{"formula": "aluminum nitride", "case": "Li-Mg pair (LiAl–MgAl), charge 0, spin 3/2, about Cs symmetry, nucleus: Al with 4 N at 1.87 to 1.89 Å, 5.0 Å from the atom with the most spin, mean of 2 alike", "xc": "PBEsol on HSE06 geometries", "quadrupole coupling constant CQ(²⁷Al) [MHz]": 2.85, "site spin magnetisation (Voronoi-cell integration) [electrons]": 0.001}